| Formula | Space group | System | Method | Result |
|---|---|---|---|---|
| Sn3S5Te | P31m, no. 157 | - | r²SCAN+D3(BJ) | calculated E_gap 1.24 eV |
| MnGeSe4 | P2/m | spins alternating (010) planes | DFT (LDA) | density of states within about 0.4 eV of the Fermi energy 0.467 states/eV per atom; highest spin moment of any atom 2.576 Bohr magnetons |
| C6H6AlIO2 | P-1, no. 2 | 1 GPa | HSE06+D3 | unit-cell edge length a 5.170 Å; b 7.633 Å; c 9.752 Å; mass density 2.381 g/cc; mean NN distance 1.200 Å; minimum distance from Al to its nearest neighbors 1.705 Å |
| Mn2Pd3Al | P4mm, no. 99 | FM | DFT (LDA) | magnetic moment 1.29 Bohr magnetons per atom |